First-principles data

The etch step (*O)SiF3 + HF(g) + NH3(g) → *OH + NH3(g) + SiF4(g) (HF breaking the last Si-O back bond, with NH3 as the proton's relay) on α-cristobalite SiO2(101) surface with 4.9 single silanols/nm² (periodic slab with a lateral area of 1.63 nm²) was studied in HSE06-D3(BJ)//r2SCAN+rVV10 (remark: r2SCAN+rVV10 missed its lab check on barriers; a barrierless path may exist; a higher saddle may lie on the way; a lower path may exist; the saddle covers only a later part of the step; the saddle covers only part of the step), where its reverse barrier (from an intermediate) equals 0.45 eV.
The reaction O-H* + Ga2Cl6 → O-Ga2Cl5* + HCl (first ligand exchange) on hydroxylated α-Al2O3(0001) surface (15.3 bridging OH nm⁻²) (1.37 nm² slab cell) was studied in rev-vdW-DF2//r2SCAN+rVV10 (remark: r2SCAN+rVV10 missed its lab check on barriers; a barrierless path may exist; a higher saddle may lie on the way; other bonds change too), where its reverse barrier (from the adsorbed products) equals 0.54 eV.
Within HSE06-D3(BJ)//r2SCAN+rVV10, the etch step *ZnCl + HCl(g) → *ZnCl-Cl + H (on 1 S) (HCl splitting its H-Cl bond; once the site has reacted with 1 HCl) on clean zb ZnS(110) slab (lateral cell area of 1.22 nm²) (remark: not checked against measurements; a barrierless path may exist; a higher saddle may lie on the way; the saddle covers only a later part of the step; the saddle covers only part of the step) is found to have a reverse barrier of 0.06 eV.
Within HSE06-D3(BJ)//r2SCAN+rVV10, the etch step (*Si)2(*SiH)Si(NH2) + HBr(g) → (*Si)2(*SiH)SiBr + NH3(g) (HBr replacing NH2) on NH2/H-terminated Si(100)-(2×1) (one of each per dimer, all NH2 on one side of the row) (periodic slab with a lateral area of 1.18 nm²) (remark: r2SCAN+rVV10 missed its lab check on barriers; a higher saddle may lie on the way; a lower path may exist; the saddle covers only a later part of the step; the saddle covers only part of the step) is found to have a reverse barrier (from the adsorbed products) of 0.49 eV.
Within HSE06-D3(BJ)//r2SCAN+rVV10, the etch step CF3I(g) → CF2 (on 1 Al) + F (on 1 Al) + I (on 1 Al), where the CF2 is held only through its F, with no bond from its C to the surface (CF3I breaking its C-I bond) on clean AlN(10-10) surface (periodic slab with a lateral area of 0.93 nm²) (remark: not checked against measurements; a far lower form of the product probably exists) is found to have a reverse barrier of 0.85 eV.
The ligand transfer O* + SiF4 → O-SiF3* + F*, which hands F to a top Hf atom (originally bonded to 6 O) on bare (-111) surface of monoclinic HfO2 (lateral cell area of 1.31 nm²) was studied in ωB97M-V//r2SCAN+rVV10 (remark: not checked against measurements; a higher saddle may lie on the way; the saddle covers only a later part of the step; the saddle covers only part of the step), where its reverse barrier equals 0.08 eV.
a Ge dangling bond (backed by two Si and one Ge) near the interface of SiO2 on relaxed Si0.5Ge0.5(001) (0.9 Å into the Si0.5Ge0.5 from interface 1, total charge 0, reaction: Ge• + NH3 → Ge-NH2 + H) was studied in DFT-r2SCAN (remark: one path at one site in one model; the bonds that change differ from those named; the released atom ends up bonded, not free; not checked against measurements), where its reverse barrier equals 0.09 eV.
The ligand transfer F* + B(CH3)3 → CH3* + BF(CH3)2, which hands CH3 to the added Al atom (originally bonded to 5 F) on α-AlF3(01-12) with a single AlF3 ad-unit (lateral cell area of 1.92 nm²) was studied in ωB97M-V//r2SCAN+rVV10 (remark: r2SCAN+rVV10 missed its lab check on barriers; a higher saddle may lie on the way; the saddle covers only a later part of the step; the saddle covers only part of the step), where its reverse barrier (from the adsorbed products) equals 0.77 eV.
Within rev-vdW-DF2//r2SCAN+rVV10, the etch step *In + *AsH2 + HF(g) → *In-F + AsH3(g) (HF turning AsH2 into AsH3, with its F going to In; once the site has reacted with 2 HF) on clean In0.5Ga0.5As(110) surface (periodic slab with a lateral area of 1.46 nm²) (remark: not checked against measurements; a higher saddle may lie on the way; the alloy is an ordered stand-in; the barrier may be largely the molecule's release from another site; the saddle covers only a later part of the step; the saddle covers only part of the step) is found to have a reverse barrier (from the adsorbed products) of 0.69 eV.
a threefold-coordinated Ga atom with one dangling bond and three N neighbours, near the interface between SiO2 and the polar faces of GaN (0.7 Å into the GaN from interface 1, the Ga face, (0001), of GaN against SiO2, total charge 0, reaction: among the atoms of Ga-H + HF, a step that breaks Ga-O and F-H and forms Ga-F and H-H) was studied in DFT-HSE06 (remark: one path at one site in one model; a more direct path may be much lower; the H2 is bound to the site; an end point may not be fully relaxed; the top is that of the reactants' approach, before the bond breaks; more than one step, with one saddle converged; the path dips below its end; not checked against measurements), where its reverse barrier equals 0.88 eV.
a Si dangling bond (backed by three C) near the interface of SiO2 on 4H-SiC(1-100) (0.2 Å into the 4H-SiC from interface 1, total charge 0, reaction: Si• + HF → Si-F + H) was studied in DFT-HSE06 (remark: one path at one site in one model; the released atom ends up bonded, not free; a higher saddle may be missing; the products have a lower arrangement; not checked against measurements), where its reverse barrier equals 0.81 eV.
Within rev-vdW-DF2//r2SCAN+rVV10, the reaction CoCp2 → Co(C5H5)* + C5H5* (dissociative adsorption) on pristine W(110) surface (1.13 nm² slab cell) (remark: r2SCAN+rVV10 missed its lab check on barriers; a higher saddle may lie on the way; its electronic state is in doubt; the saddle covers only a later part of the step; the saddle covers only part of the step) is found to have a reverse barrier of 2.54 eV.
Within RPBE//r2SCAN+rVV10, the reaction SiCl3* → SiCl2* + Cl* (further dissociation; following Si2Cl6 → SiCl3* + SiCl3*; the grafted Si is bonded to one N of the surface; SiCl3 = trichlorosilyl) on bare β-Si3N4(0001) (1.50 nm² cell) (remark: not checked against measurements; other bonds change too; the starting surface has a lower form) is found to have a reverse barrier of 3.05 eV.
Within rev-vdW-DF2//r2SCAN+rVV10, the reaction Al(CH3)3(g) → Al(CH3)2* + CH3* (dissociative adsorption; Al(CH3)2 goes to the Ga rest atom and CH3 to the Ga adatom) at an adatom and the nearest rest atom (bare Ga and bare Ga) on clean GaN(0001)-2×2 with Ga adatoms (1.05 nm² cell) (remark: r2SCAN+rVV10 missed its lab check on barriers; a higher saddle may lie on the way; the saddle covers only a later part of the step; the saddle covers only part of the step) is found to have a reverse barrier of 0.27 eV.
Within r2SCAN+rVV10, the etch step *PH2 + *PH → *P + PH3(g) (PH3 forming from PH2 and a neighbouring PH; once the site has reacted with 3 HBr) on clean GaP(110) surface (periodic slab with a lateral area of 1.25 nm²) (remark: not checked against measurements; the initial surface may have a lower form; the product's form varies between like surfaces) is found to have a reverse barrier (from the adsorbed products) of 0.85 eV.
Within DFT-HSE06, an Si2N• center near the Si2N2O/Si(001) interface (3.2 Å into the amorphous Si2N2O from interface 2, total charge 0, reaction: N• + H2 → N-H + H) (remark: one path at one site in one model; only one step of a longer route, starting from an intermediate; not checked against measurements) is found to have a reverse barrier of 0.92 eV.
an O vacancy near the interface of amorphous La2O3 on amorphous HfO2 (0.5 Å into the amorphous La2O3 from interface 1, total charge +2, reaction: among the atoms of H in the O vacancy + H on a nearby anion, a step that breaks La-O, La-O, La-O, La-O, La-H, Hf-O, Hf-H and O-H and forms La-H, La-O, La-O, La-O, La-H, La-H, O-H, Hf-O and Hf-H) was studied in HISS (remark: one path at one site in one model; a more direct path may be much lower; may include a change elsewhere in the stack; not checked against measurements), where its reverse barrier equals 1.17 eV.
Within HSE06-D3(BJ)//r2SCAN+rVV10, the reaction AlCl3(g) + NH2* → NH(AlCl2)* + HCl(g) (exchange with a surface group; the two bonds swap partners) at a surface In atom on InN(0001) surface with spectator H adatoms away from the reaction site (three-quarters of the surface atoms H-terminated, an adjacent In among them, A = 1.30 nm² per cell) (remark: not checked against measurements; a higher saddle may lie on the way; other bonds change too; the saddle covers only a later part of the step; the saddle covers only part of the step; the saddle may be that of another motion; the surface rearranged as it relaxed) is found to have a reverse barrier (from an intermediate) of 0.71 eV.
Within HSE06-D3(BJ)//r2SCAN+rVV10, the reaction O-Zr(NEtMe)3* + H2O → O-Zr(NEtMe)2(OH)* + HNEtMe (co-reactant's ligand exchange; following O-H* + Zr(NEtMe)4 → O-Zr(NEtMe)3* + HNEtMe; the grafted Zr is bonded to one O and one OH of the surface) on amorphous Ta2O5 with an areal OH density of 4.7 groups/nm² (1.27 nm² slab cell) (remark: r2SCAN+rVV10 missed its lab check on barriers; a barrierless path may exist; a higher saddle may lie on the way; a lower path may exist; one patch of a glass that a learned potential made; other bonds change too; the saddle covers only a later part of the step; the saddle covers only part of the step) is found to have a reverse barrier (from the adsorbed products) of 0.16 eV.
an oxygen vacancy close to the interface between amorphous SiO2 and (-201) β-Ga2O3 (0.4 Å into the amorphous SiO2 from interface 1, total charge +2, reaction: H in the O vacancy + H on a nearby anion → the vacancy + H2) was studied in DFT-r2SCAN (remark: one path at one site in one model; an end point may not be fully relaxed; more than one step, with one saddle converged; the products have a lower arrangement; not checked against measurements), where its reverse barrier equals 1.06 eV.
A Si dangling bond (backed by three Si, a centre of the Pb family) near the interface of SiO2/Si(001) interface (0.9 Å into the Si from interface 1, total charge -1, reaction: Si-H + H in a bond of the channel → bare Si + H2) was studied in HISS (remark: one path at one site in one model; the bonds that change differ from those named; the same calculation in HSE06 missed its lab check), where its reverse barrier equals 0.65 eV.
Within HISS, a Si dangling bond (backed by three Si) near the interface of HfO2 on Si(001) (0.7 Å into the Si from interface 2, the lower (001) face of Si against HfO2, total charge 0, reaction: Si-H + NH3 → Si-NH2 + H2) (remark: one path at one site in one model; an end point may not be fully relaxed; more than one step, with one saddle converged; the products have a lower arrangement; not checked against measurements) is found to have a reverse barrier of 1.25 eV.
a threefold-coordinated Ga atom with one dangling bond and three N neighbours, near the interface between SiO2 and the polar faces of Al0.25Ga0.75N (0.6 Å into the Al0.25Ga0.75N from interface 1, the metal face, (0001), of Al0.25Ga0.75N against SiO2, total charge 0, reaction: among the atoms of Ga-H + HCl, a step that breaks Ga-O, Ga-H and Cl-H and forms Al-Cl and H-H) was studied in RPBE (remark: one path at one site in one model; a more direct path may be much lower; an end point may not be fully relaxed; may include a change elsewhere in the stack; more than one step, with one saddle converged; the path dips below its end; not checked against measurements), where its reverse barrier equals 1.27 eV.
Within HISS, an interface-adjacent O vacancy for o-HfO2(100) on a-SiO2 (1.9 Å into the amorphous SiO2 from interface 1, total charge 0, reaction: Si-Si + H2 → Si-H + H-Si) (remark: one path at one site in one model; may include a change elsewhere in the stack; the products have a lower arrangement; not checked against measurements) is found to have a reverse barrier of 2.26 eV and a reaction energy (final less initial state) of 0.29 eV.